First-principles data

reaction Ir(MeCp)(cod)* → Ir(cyclo[CCH2CH2CHCHCH2CH2CH])(MeCp)* + H* on Ir(211) precovered with 1.1 (MeCp) per nm², 1.82 nm² cell, cod: 1,5-cyclooctadiene
functional: rev-vdW-DF2
breaking C-H bond distance at the TS: 1.43 Å
ν‡ (magnitude of the imaginary frequency, fixed slab): 812 cm⁻¹
Bader charge on the adsorbate in the transition state (net): -0.36 e
ZPE correction to the forward barrier: -0.15 eV

In-site-doped In2O3 (Ia-3) with [Pb]/([Pb] + [In]) = 1.56% (4.8×10²⁰ cm⁻³), periodic array of neutral dopants, site beside 6 O, at the undoped r2SCAN lattice, site symmetry 2, no spin-orbit coupling
functional: r²SCAN
remark: not checked against measurements; another form is close in energy, and other methods may prefer it; the Fermi level is uncertain
E_F − E_C: 0.719 eV

HfO2:Al,H (P21/c monoclinic) with 6.25% cation-site Al and 3.12% anion-site H, stress-free, one quasi-random Hf30Al2O62H2 cell
functional: LDA
remark: not checked against measurements
relative energy with respect to the ferroelectric Pca2_1 phase: -38.4 meV per formula unit

CCCHCC on Al/Co-terminated CoAl(110) with 5.5 preadsorbed AlCl per nm², 0.91 nm² cell
functional: RPBE//rev-vdW-DF2
remark: the same calculation in rev-vdW-DF2 missed its lab check on clean surfaces
formation energy relative to CH4(g) and H2(g): 9.55 eV
E_ads − E_ads(clean surface), positive if weaker: 1.09 eV

aqueous-phase Si–N bond breaking by HF in silicon nitride modeled by the Si(NH2)3-NH2 cluster, 6 further explicit waters, etchant at 1 mol/L, associative path
functional: LC-ωPBE-D3(BJ)/SMD//B3LYP-D4
remark: this method missed its lab check; the change with temperature is unreliable; ωB97M-V's Si-N barriers are far below those from measured etch rates
log₁₀(k_TST/s⁻¹) per bond (80 °C, [etchant] = 1 M): 9.1

fluorinated monoclinic ZrO2(-111), with 18.0 F per nm², reaction Zr(acac)2* + F* + Sn(acac)2(g) → Zr(acac)3* + SnF(acac)(g) at a top Zr atom (originally bonded to 6 F; already out on the surface, 6.4 Å from its lattice site), in a rebuilt form of the surface, 1.33 nm² cell
functional: ωB97M-V//r2SCAN+rVV10
remark: not checked against measurements; crowded by its periodic images; the surface has many rebuilt forms, and lower ones may exist; the surface is metastable, as it has a lower form
reaction energy of ligand uptake: -0.32 eV

4H-SiC, complex of vanadium substituting for Si and Mg substituting for Si, 4H polytype, charge +1, spin 1, on the hexagonal site of Si and the quasi-cubic site of Si, about Cs symmetry, nucleus: Si with 4 C at 1.84 to 1.88 Å, 1.84 Å from the atom with the most spin, mean of 2 alike
functional: HSE06
remark: the isotropic part lacks core polarization
²⁹Si isotropic hf coupling (A_xx + A_yy + A_zz)/3: 14.1 MHz
²⁹Si dipolar hyperfine coupling T (A∥ = a_iso + 2T): 0.25 MHz

Si–Ge bond cleavage in Si(GeH3)(OH)2-GeH3 (a cluster model of SiGe) by HF2⁻ in aqueous solution, 4 further explicit waters, etchant at 1 mol/L, associative path
functional: ωB97M-V/SMD//B3LYP-D4
remark: this method missed its lab check
free energy of the product complex with respect to the isolated reactants at 25 °C: -85.3 kJ mol⁻¹

alpha-Al2O3, Nb substituting for Al (NbAl), charge +1, spin 1/2, about C1 symmetry, nucleus: Nb with 6 O at 1.90 to 2.09 Å, part of the defect and with the most spin
functional: HSE06
remark: not checked against measurements
eQV_zz/h of the ⁹³Nb nucleus: -93.1 MHz
η: 0.27

amorphous SiO2 with 1.4 free OH per nm², etch step (*O)2Si(OH)2 + H2O(g) + H2O(g) → (*O)Si(OH)3 + *OH + H2O(g) (H2O breaking the Si-O back bond, with a second H2O as the proton's relay; once the site has reacted with 1 H2O), at the Si that starts bonded to O at 1.61, O at 1.62, O at 1.63 and O at 1.63 Å, whose 1.63 Å bond breaks, 1.45 nm² cell
functional: r2SCAN+rVV10
remark: one patch of a glass that a learned potential made; one site of one small amorphous model; the surface is metastable, as it has a lower form
change in outward dipole moment per cell after the reaction step and removal of any gaseous product, relative to the surface before the step: -0.37 e Å

the reaction SiH2Cl2* → SiHCl2* + H* on Si-terminated MnP-type RhSi(011) (axes b < a < c) precovered with 4.4 PF3 per nm², 1.58 nm² cell
functional: RPBE//rev-vdW-DF2
remark: the reactant is unbound in this method, so this means little
activation barrier relative to the adsorbed reactant: 1.49 eV

second transition state in the aqueous oxidation of the Si-H bond of SiH(SiH3)2-H (a cluster model of silicon) by H2O2, 4 further explicit waters, etchant at 1 mol/L, multistep oxidation; at this point: H-O forms, Si-H breaks and O-O breaks
functional: B3LYP-D4/C-PCM
Si–H distance to the leaving group: 1.553 Å
magnitude of the imaginary wavenumber: 565 cm⁻¹

reaction Ni(tmeda)Cl2* → Ni(tmeda)Cl* + Cl* on Ni/Si-terminated NiSi(010) (axes b < a < c), tmeda: tetramethylethylenediamine
functional: optB88-vdW//rev-vdW-DF2
remark: this method puts whole depositions too far uphill
reaction energy with each species adsorbed separately: -0.71 eV

CdTe (F-43m) with Cl on 6.25% of the Te sites (9.0×10²⁰ cm⁻³), periodic array of neutral dopants, at the undoped r2SCAN+rVV10 lattice, no spin-orbit coupling
functional: LAK on r2SCAN geometries
remark: not checked against measurements
n/N_D: 1

free-standing rutile (P42/mnm) TiO2(110) slab with 4 cation layers, 2×1 cell, with 1 × (O replaced by 2 Cl) on each face per 38 Å² cell
functional: r2SCAN+rVV10
remark: not checked against measurements
interlayer spacing between cation layers 1 and 2 (numbered from the surface, averaged over both faces): 3.295 Å
interlayer spacing between cation layers 2 and 3 (numbered from the surface, averaged over both faces): 3.279 Å

HF attack on a Zr(OH)3-OZr(OH)3 cluster representing ZrO2 with Zr–O bond rupture in aqueous medium, 6 further explicit waters, etchant at 1 mol/L, a path on which the metal first binds the new group
functional: ωB97M-V/C-PCM//B3LYP-D4
remark: this method missed its lab check; includes the metal's uptake of water; the metal may hold too few waters; forms with a further bridge, which can be much lower, were left out
free energy of intermediate 3 with respect to the isolated reactants at 25 °C (bond not yet cleaved, metal bearing a new group other than water): -132.6 kJ mol⁻¹
free energy of the product complex with respect to the isolated reactants at 25 °C: -169.0 kJ mol⁻¹

Ta–O bond-breaking reaction with two HF in aqueous etching of Ta2O5, modeled by the TaO(OH)2-OTaO(OH)2 cluster, 3 further explicit waters, etchant at 1 mol/L, its parts already together, a path on which the metal first binds the new group
functional: LC-ωPBE-D3(BJ)/SMD//B3LYP-D4
remark: this method missed its lab check; the change with temperature is unreliable; rough, as its top isn't a saddle; the metal has fewer neighbors than in many solids, so may react far more easily than its film; the metal may hold too few waters; ωB97M-V's barriers on metals are below measured ones; forms with a further bridge, which can be much lower, were left out
log10 of the reaction rate per bond in 1/s from the Eyring equation at 80 °C with the preassociated etchant complex at 1 M: 2.4

reaction Rh(acac)(cod)* + H* → Rh(cod)* + Hacac* on Rh(211) precovered with 11.2 H per nm², 1.78 nm² cell, Hacac: acetylacetone (enol), acac: acetylacetonate, cod: 1,5-cyclooctadiene
functional: r2SCAN+rVV10//rev-vdW-DF2
remark: the same calculation in rev-vdW-DF2 missed its lab check on clean surfaces' barriers; the barrier may be too high, as the path starts above the reactants' lowest state; the barrier may be too low, as DFT didn't follow the whole path; DFT didn't follow the whole path; the slab's lower magnetic state isn't used
reaction barrier referenced to the separately adsorbed reactants: 1.54 eV

RuSi (ruthenium silicide) in Pm-3m, cubic, Hf substituting for Ru (HfRu), rich limits set by the pure elements or spontaneous vacancies, ignoring other compounds
functional: PBEsol on r2SCAN geometries
remark: not checked against measurements; may not be converged with the cell's size
Hf impurity formation energy in the Ru-rich limit, referenced to bulk Hf: 1.80 eV
Hf impurity formation energy in the Si-rich limit, referenced to bulk Hf: 0.88 eV

β-Ga2O3, complex of Si substituting for Ga and Li substituting for Ga (SiGa–LiGa), charge +1, spin 1, on the Ga site with 4 O at a mean 1.84 Å and the Ga site with 4 O at a mean 1.84 Å, about C1 symmetry, nucleus: Ga with 6 O at 1.91 to 2.09 Å, 2.0 Å from the atom with the most spin
functional: HSE06
∫(ρ↑ − ρ↓) dV over the atom's Voronoi cell: -0.007 electrons
s-orbital spin population in the atom's PAW sphere: -0.004 electrons
atomic p spin population ρ_p (PAW sphere): -0.007 electrons

second transition state in the aqueous cleavage of the Si-O bond of Si(OH)3-OH by water (helped by ethylenediamine), 3 further explicit waters, etchant at 1 mol/L, associative path; at this point: Si-O breaks and 2 H transfers
functional: ωB97M-V/SMD//B3LYP-D4
Si-O WBO (bond to leaving group): 0.28
central Si atomic charge (IAO): 1.87 e
IAO partial charge of the leaving oxygen atom: -0.79 e

amorphous phase of In-Ga-Zn-O with 3:1:1 cation stoichiometry, O atom (of a hydroxyl; neighbours In at 2.12 Å (which has 6 O), In at 2.28 Å (5 O); H at 0.984 Å; 0.98 Å from the defect) at interstitial H (charge -1; as a hydroxyl; nearest metals Ga at 2.4 Å, In at 2.5 Å, In at 2.6 Å, Ga at 2.9 Å and In at 3.1 Å)
functional: r²SCAN
remark: not checked against measurements; a learned potential made the glass; it may ionize in a larger cell; metals trap two of the electrons, and in HSE06 such forms are almost never as stable as charge +1; includes a lasting rearrangement of the glass; without the cell's charged background, about 0.2 eV higher per unit of positive charge; with the core hole its sign may differ
initial-state ΔBE(O 1s) vs. the O mean in the defect-free film: -0.17 eV
O 1s binding energy shift in the initial-state approximation, relative to the same atom without the defect: -0.20 eV

SiO2/4H-SiC structure with polar interfaces, C atom (bonded to 1 B at 1.66 Å and 3 Si at 1.88 to 1.98 Å; bonded to the added B; 1.3 Å into the 4H-SiC from the interface at the Si face (0001) of 4H-SiC) at a Si dangling bond (backed by three C) with B in place of the Si (charge 0; 1.2 Å into the 4H-SiC from the interface at the Si face (0001) of 4H-SiC) in a stack
functional: r2SCAN ΔSCF on HSE06 geometries
remark: atoms' shifts narrowly missed their lab check; one small model of the interface
shift in the carbon 1s core-electron binding energy from its mean inside the pristine 4H-SiC: 0.41 eV

monoclinic HfO2 in P21/c, monoclinic, complex of an O monovacancy and Ca substituting for Hf (VO–CaHf), on the O site with 3 Hf neighbours at a mean 2.08 Å, net spin 1 μB at charge +1 and 0 μB at charge 0
functional: r²SCAN
remark: one charge is never the lowest (negative U); one charge would lose its carrier to a band
total mass-weighted distortion ΔQ (+1/0): 2.48 amu^½ Å
largest atomic displacement between the +1 and 0 charge states: 0.20 Å